DFT results

crystal, functional, remark, result
the gas-phase reaction P(NEtMe)3 + H2O → P(NEtMe)2(OH) + HNEtMe, PBE0-D3(BJ), not checked against measurements; the barrier from the reactants' complex may be much higher, "single-step enthalpy of the transition state relative to separated reactants at 298 K 123.9 kJ mol⁻¹; activation entropy at 298 K and 1 bar for a single step, relative to separated reactants -177 J/(mol K)"
gas-phase reaction Te(OEt)2 → Te(OH)(OEt) + C2H4, r2SCAN-D4//PBE0-D3(BJ), not checked against measurements, "enthalpy of activation, ΔH‡, at T = 298 K for one step 217.8 kJ mol⁻¹"